Q: What does vdW-DF-cx give for willemite-II Si3N4 (space group I-43d)?
A: The calculated smallest direct gap is 4.075 eV.
As measured, Si3N4 (c (cubic), Fd-3m) has a band gap of 4.8 eV.

Q: What does DFT-PBEsol give for Ge1 Si1 (space group Imm2) (ε_biax = -0.5% in the (010) plane) (remark: doubtful: the gap is so narrow that the bands may be inverted)?
A: The mean electron mass is 0.26 electron masses.

Q: What does DFT-PBEsol give for F3 Rb1 V1 (space group P6_3/mmc) (remark: doubtful: it relaxed to a cell whose proportions differ from the given one's by over 8%)?
A: The net moment is 0.48 μB per atom.

Q: What does DFT-PBE give for Sc5GaN6 (space group C2/m) (remark: doubtful: the gap is so narrow that the bands may be inverted)?
A: The hole mass (harmonic mean over directions) is 0.356 m_e.

Task: estimate the PBE0@PBE result for WS2 (space group P63/mmc) (-2.4% biaxial strain in the (0001) plane).
Answer: calculated smallest direct gap 3.582 eV
Experimentally, unstrained WS2 (P63/mmc) has a smallest direct gap of 2.0 eV (300 K, A exciton transition energy, exciton binding not added).

Q: What does MACE-MPA-0 (machine-learned potential) give for Ti3VO8 (space group P-4m2) (-1.5% uniaxial strain along [001])?
A: The energy relative to the unstrained cell is 0.932 meV/atom and the uniaxial stress, positive in tension is -1.718 GPa.

Task: estimate the DFT-PBE result for Ge2 Ti1 Zr1 (space group P2/m).
Answer: density of states within about 0.2 eV of the Fermi level 0.505 states/eV per atom and mean Fermi velocity 3.511 10⁵ m/s

Q: What does MACE-MPA-0 (machine-learned potential) give for N5 Nb4 Ta1 (space group C2/m)?
A: The shear modulus (Hill average) is 62.16 GPa, the Young's modulus (Hill average) is 173.9 GPa, the Poisson's ratio (Hill average) is 0.399, the longitudinal speed of sound in a polycrystal is 6.319 km/s, the transverse speed of sound in a polycrystal is 2.588 km/s and the elastic Debye temperature is 390.5 K.

Q: What does DFT-r2SCAN give for Al2Ta (space group P6/mmm) (remark: doubtful: it includes the strain energy of another functional's geometry)?
A: The energy of formation is -0.17 eV per atom.

Task: estimate the DFT-PBEsol result for Li1 Sn1 Sr1 (space group P6_3/mmc) (ε_biax = +1% in the (0001) plane).
Answer: lattice constant a 5.114 Å, lattice constant c 14.73 Å, density 4.247 g/cm³, mean distance to the nearest neighbour 3.114 Å, shortest distance from Li to its first shell of neighbours 2.963 Å and longest distance from Li to its first shell of neighbours 2.963 Å

Task: estimate the DFT (LDA) result for BP (space group P-6m2) (+1% biaxial strain in the (0001) plane).
Answer: energy relative to the unstrained cell 5.006 meV/atom and mean in-plane stress, positive in tension 5.221 GPa

Task: estimate the DFT-PBE result for I1 N1 Sr2 (space group R-3m).
Answer: lowest optical phonon at the zone centre (negative if imaginary) 60.38 cm⁻¹, mean electronic relative permittivity 5.535 and long-wavelength refractive index (mean over directions) 2.353

Q: What does DFT-PBE give for hcp Zn (space group P63/mmc) (-2% uniaxial strain along [0001])?
A: The density of states within about 0.2 eV of the Fermi level is 0.182 states/eV per atom and the mean Fermi velocity is 14.37 10⁵ m/s.

Task: estimate the PBE0 result for Mo1 S1 Te1 (space group R3m).
Answer: calculated smallest direct gap 2.542 eV

Q: What does LAK give for In4P2AsSb (space group C2) (remark: doubtful: it includes the strain energy of another functional's geometry)?
A: The energy relative to the Pmm2 order is 0.807 meV/atom.

Q: What does r2SCAN+rVV10 give for a sheet of HfS2 (remark: without LO-TO splitting)?
A: The top optical phonon is 331 cm⁻¹.